First-principles data

isolated slab with 8 metal-atom layers built from bulk P42/nmc Hf₀.₅Zr₀.₅O₂ in the (100) orientation, indexed on a 3.6 × 3.6 × 5.2 Å cell, Hf and Zr in alternate planes, 1×2 cell, bare | r2SCAN+rVV10 (remark: this method missed its lab check; the film left that phase as it relaxed, and what it became depends on the search) | Δd_1,2/d_bulk (cation layers counted from the surface, average of both surfaces) -34.9 % | Δd_2,3/d_bulk (cation layers counted from the surface, average of both surfaces) 38.0 % | Δd_3,4/d_bulk (cation layers counted from the surface, average of both surfaces) -26.3 % | Δd_4,5/d_bulk (cation layers counted from the surface, average of both surfaces) 31.8 %